formula, symmetry, functional, remark, E_form [eV/atom]
Heusler Rh₂CuSn, "Fm3̄m, no. 225", DFT-HSE06, doubtful: it includes the strain energy of another functional's geometry, -0.54
HgMg3Te4, Amm2, DFT-r2SCAN, -, -0.84
rhombohedral SnSi₃, "R3m, no. 160", DFT (LDA), -, 0.13
triclinic Cu₂Pb₃GeAs₆, "P1, no. 1", MACE-MPA-0 (machine-learned potential), -, 0.08
orthorhombic Ba₂CuAgGe₆, "Amm2, no. 38", DFT-r2SCAN, -, -0.36
FrAgF5, C2/m, r2SCAN+SOC, doubtful: it includes the strain energy of another functional's geometry, -1.68
InSb2O4Br, P4/mmm, DFT-PBEsol, -, -1.43
TaW2Mo3, P4/mmm, LDA+SOC, doubtful: it includes the strain energy of another functional's geometry, -0.07